At the r²SCAN level, a (10-10) slab of rhombohedral Mo3W5 (R32) (film thickness 10.2 Å) shows a density of states within about 0.2 eV of the Fermi level of 0.783 states/eV per atom.
At the HSE level, a (100) slab of tetragonal NiPd3 (I4/mmm) (film thickness 7.6 Å) (remark: doubtful: the cells may be in different spin or electronic states, so their differences needn't come from the stated change) shows a density of states within about 0.2 eV of the Fermi level of 0.393 states/eV per atom, a spin polarisation near the Fermi level of -49.23 % and a largest spin moment on one atom of 1.593 μB.